DFT results

Within r2SCAN-D4//ωB97X-D3(BJ), the pre-reaction adduct for gas-phase formation of MoO(CH3O)Cl3 and SiCl(OSiH3)3 from MoOCl4 and Si(OCH3)(OSiH3)3 (singlet; second reactant: a molecular model of a methoxy group; surface modeled: silica) (remark: not checked against measurements) is found to have an enthalpy relative to the separated reactants at 298 K of -52.3 kJ mol⁻¹.
SiH3OC(CH3)(CHC(CH3)(O))(ads) on Ni(111) was studied in detailed balance with unit sticking on optB88-vdW//rev-vdW-DF2 (remark: the same calculation in rev-vdW-DF2 missed its lab check on binding energies; a lower, chelated state may have been missed; some starts fell apart, so it may be short-lived), where its log10(k_des/s⁻¹) at 200 °C equals 7.8, its log10(k_des/s⁻¹) at 300 °C equals 9.4 and its log10(k_des/s⁻¹) at 400 °C equals 10.5.
Within PW6B95-D3(BJ)//ωB97X-D3(BJ), the gas-phase protolysis SiH2Cl2 + N2H4 → SiH2ClNHNH2 + HCl is found to have a ΔH_rxn at 298 K of 28.1 kJ mol⁻¹.
the gas-phase oxidative addition W(CO)5 + H2O → WH(OH)(CO)5 was studied in ωB97X-D3(BJ), where its entropy change of the reaction at 298 K and 1 bar equals -131.5 J/(mol K) and its vibrational zero-point term in Δ_rH equals -1.4 kJ mol⁻¹.
One He atom in organosilicate glass (SiCOH) with one methyl group to each Si (modelled as Si22C22O33H66) (at one cell's bottleneck, centred 1.64 Å from the nearest atom of the undisturbed glass, closest contact He to H 2.29 Å, at the transition state) was studied in r2SCAN+rVV10 (remark: the glass is a bond-switching model; the top is approximate, as no saddle converged), where its highest harmonic frequency of the guest (host atoms fixed) equals 210 1/cm and its ω_harm of the guest (2nd highest mode, fixed host) equals 170 1/cm.
Within r2SCAN with half a core hole, the mean spectrum of 8 random O atoms in low-density a-InGaZnO4 (ρ = 5.24 g/cm³) (defect-free, quenched sample 2, 1 eV broadening, energy scale calibrated to ZnO's measured peak) (remark: such values missed their lab check; a learned potential made the glass) is found to have an O K-edge absorption threshold (taken at a cross-section of 0.25 Mb) of 532.21 eV, an O K-edge XAS centroid (528–548 eV) of 538.86 eV and an E_peak of the O K-edge absorption (single peak) of 535.2 eV.
Within optB88-vdW//rev-vdW-DF2, BOC(CH3)(CHC(CH3)(O))(ads) on Mo(110) (remark: the same calculation in rev-vdW-DF2 missed its lab check; some starts fell apart, so it may be short-lived) is found to have a formation energy w.r.t. BH3(g) + H2O(g) + CH4(g) + H2(g) of 1.52 eV.
The H(i) defect in monoclinic HfZrO4 (hafnium zirconate) [Pc, No. 7] (net spin 0 μB at charge +1 and 1 μB at charge 0) was studied in DD-r2SCAN (remark: one charge is never the lowest (negative U)), where its (+/0) level relative to the valence band maximum equals 5.66 eV and its (+/0) level's depth below the conduction band minimum equals 0.67 eV.
Within LDA on rescaled PBEsol geometries, the alternating A- and B-type close-packed steps on the (0001) surface of hexagonal Ru (elemental ruthenium) [P6_3/mmc, No. 194] (unreconstructed, one layer high, from the vicinal (01-19) surface with terraces 10.5 Å wide, mean of two alternating steps) (remark: such dipoles came out smaller than the few measured ones) is found to have a step-induced dipole moment μ per edge repeat (μ > 0 lowers the work function) of 0.193 D.
Within optB88-vdW//r2SCAN+rVV10, the reaction iPrOH → OiPr* + H* (by O-H scission, opening one of the surface's Si-O bonds; iPrOH = isopropanol) on methylated amorphous SiO2 (a model of SiOCH), with 2.8 Si-CH3 and 1.4 OH per nm² (1.45 nm² cell) (remark: r2SCAN+rVV10 missed its lab check on barriers; one patch of a glass that a learned potential made; the slab may have a lower form) is found to have an activation energy E_a referenced to the adsorbed state of 1.48 eV and a saddle-point energy relative to the isolated reactants of 0.52 eV.
orthorhombic Pca2_1 Hf0.5Zr0.5O2 with Al and Ti on 12.5% and 6.25% of the cation sites and compensating V_O on 3.12% of the O sites (stress-free, one quasi-random Hf13Zr13Al4Ti2O62 cell, uniform polarization reversal through the tetragonal structure) was studied in HSE06 on r2SCAN+rVV10 geometries (remark: not checked against measurements; a more distorted form of the stress-free polar phase is lower; the tetragonal structure is distorted; the reversed state isn't stable), where its barrier for reaching the tetragonal structure equals 20.9 meV per formula unit.
the reaction Mo(C6H6)2(g) + Si2Cl6(g) + 3 H2(g) → MoSi2(s) + 2 C6H6(g) + 6 HCl(g) was studied in rev-vdW-DF2 (remark: this method missed its lab check, putting depositions too far uphill), where its electronic energy change of the reaction, ΔE equals 1.44 eV, its reaction free energy ΔG(T = 200 °C, p_i = 1 bar for each gas) equals -0.74 eV, its reaction free energy ΔG(T = 300 °C, p_i = 1 bar for each gas) equals -1.19 eV and its reaction free energy ΔG(T = 400 °C, p_i = 1 bar for each gas) equals -1.63 eV.